Calculated properties

Within r2SCAN molecular dynamics, one impact of a neutral 25 eV Ar atom on initially bare W(110) after adding 14.2 F per nm² (incident along the normal, on a line that passes 1.68 Å from F 1.6 Å above the top and 1.37 Å from F 1.3 Å above the top, slab at 0 K) (remark: not checked against measurements; one trajectory, not a mean) is found to have a number of target bonds broken and not re-formed of 0.00.

One impact of a neutral 25 eV He atom on chlorine-terminated silicon (100) in the 2×1 reconstruction (one Cl at each end of every dimer) (incident at 0° to the surface normal, trajectory 1.91 Å and 0.14 Å from two Si atoms at depths of 1.2 Å and 2.5 Å below the top respectively, 0 K slab) was studied in r2SCAN molecular dynamics (remark: not checked against measurements; the pseudopotentials make the closest collision's repulsion too low; one trajectory, not a mean), where its number of target bonds broken and not re-formed equals 0.00.

One impact of a neutral 25 eV Ar atom on pristine MgO(100) (incident along the normal, on a line that passes 0.62 Å from O at the top and 1.48 Å from Mg at the top, slab at 0 K) was studied in r2SCAN molecular dynamics (remark: not checked against measurements; one trajectory, not a mean), where its number of target bonds broken and not re-formed equals 0.00.

One impact of a neutral 50 eV Ar atom on hydroxylated monoclinic HfO2(-111), with 2.3 terminal OH, 2.3 bridging OH and 2.3 H2O per nm² (straight down the normal, aimed 1.16 Å off the H atom sitting 0.2 Å above the top and 1.18 Å off the O atom sitting 0.3 Å below the top, slab at 0 K) was studied in r2SCAN molecular dynamics (remark: not checked against measurements; a longer run might end differently; one trajectory, not a mean), where its number of bonds of the slab remaining broken among retained atoms, after relaxation equals 4 and its number of bonds formed in the slab between the remaining atoms after relaxation equals 4.

Within r2SCAN molecular dynamics, one impact of a neutral 25 eV Ar atom on α-cristobalite SiO2(101) with 4.9 single silanols per nm², after adding 4.9 HCl per nm² (incident along the normal, aimed at a point 0.1 Å from the highest Si atom, on a line that passes 1.42 Å from Cl 2.3 Å above the top and 0.07 Å from H 0.8 Å above the top, slab at 0 K) (remark: not checked against measurements; one trajectory, not a mean) is found to have a number of bonds of the slab remaining broken among retained atoms, after relaxation of 1 and a number of bonds formed in the slab between the remaining atoms after relaxation of 1.